Simulation summary

Within DFT (PBEsol), a 2D sheet of ordered BiBr0.5Cl2.5 (remark: doubtful: the cell and its end members may not have kept one structure) is found to have a ΔE_mix vs. isostructural 2D BiBr3 and 2D BiCl3 of 0.501 meV per atom. A 2D sheet of ordered BiBr2.5Cl0.5 was studied in WC (remark: doubtful: it includes the strain energy of another functional's geometry), where its ΔE_mix vs. isostructural 2D BiBr3 and 2D BiCl3 equals 0.551 meV per atom.